DFT results

Task: estimate the DFT-r2SCAN result for AgAsCsRb [P2_1/m, no. 11] (cell parameters taken from CsRbAgSb) (remark: doubtful).
Answer: hole mass (harmonic mean over directions) 2.002 m_e

Task: estimate the HSE06+D3 result for C8H16N2O8S2 [P-1, no. 2] (pressure: 1.5 GPa).
Answer: calculated smallest direct gap 4.630 eV

Q: What does GFN1-xTB (tight binding) give for CGeSi4 [Imm2, no. 44] (uniaxial [010] strain of +2.4%)?
A: The volume is 18.7 Å³/atom.

Task: estimate the DFT (LDA) result for C6H2Br2N2O [P2_12_12_1, no. 19] (pressure: 2 GPa).
Answer: calculated smallest direct gap 1.742 eV

Q: What does HISS give for C6H4N2O4 [P2_1/c, no. 14] (pressure: 1.5 GPa)?
A: The mean electron mass is 2.03 m_e.

Q: What does HSEsol give for KRbSe2O8F2 [P1] (-3% biaxial strain in the (010) plane)?
A: The calculated band gap is 5.19 eV.

Task: estimate the DFT-HSE06 result for HfPd6Sn [P4/mmm, no. 123] (cell parameters taken from HfRh6Sn).
Answer: calculated band gap 0.00 eV

Task: estimate the PBEsol+DMFT result for Br6Cs2KV [Fm-3m, no. 225].
Answer: largest lasting moment of a d shell in the paramagnet 2.066 μB and largest instantaneous moment of a d shell 2.297 μB